Simulation summary

When GaSbSe in #55 is calculated with r²SCAN+D4, the shear modulus is 14 GPa and the Young's modulus is 35 GPa.
We ran r2SCAN meta-GGA on InAl4N5 in I-4 and found that its shear modulus is 113 GPa and its Young's modulus is 285 GPa.
When Sr3MoO6 in #148 is calculated with r²SCAN+U, the shear modulus is 38 GPa and the Young's modulus is 101 GPa.
When Cu4WO5 in #79 is calculated with r²SCAN+U+rVV10, the shear modulus is 40 GPa and the Young's modulus is 110 GPa.
When Li4Cu2SbAsS8 in P-4 is calculated with r2SCAN meta-GGA, the shear modulus is 20 GPa and the Young's modulus is 51 GPa.
We ran r2SCAN meta-GGA on NiPt2InSb2 in #194 and found that its shear modulus is 46 GPa and its Young's modulus is 124 GPa.
We ran r²SCAN+rVV10 on Li2C2 in #71 and found that its shear modulus is 31 GPa and its Young's modulus is 75 GPa.
We ran r2SCAN meta-GGA on Mo36N19 in Cm and found that its shear modulus is 145 GPa and its Young's modulus is 378 GPa.
When Mn2FeGaAl2 in #47 is calculated with r2SCAN meta-GGA, the shear modulus is 78 GPa and the Young's modulus is 190 GPa.
We ran r2SCAN meta-GGA on V2TcFe in Fm-3m and found that its shear modulus is 106 GPa and its Young's modulus is 264 GPa.
We ran r²SCAN+D4 on ScIrTe4 in #10 and found that its shear modulus is 10 GPa and its Young's modulus is 29 GPa.
When Tl3V5O14 in #157 is calculated with r²SCAN+U+rVV10, the shear modulus is 25 GPa and the Young's modulus is 65 GPa.